Calculated properties

Hf2N (dihafnium nitride) in P-3m1, trigonal was studied in PBEsol, where its mean density of states in a window of roughly ±0.2 eV centred on EF equals 0.811 states/eV per atom and its avg. Fermi velocity vF equals 3.067 10⁵ m/s. Within HSE06, the (11-20) face of Cr1 Ru3 in P-6m2, hexagonal (4.0 Å thick film) is found to have an electron work function of 4.28 eV.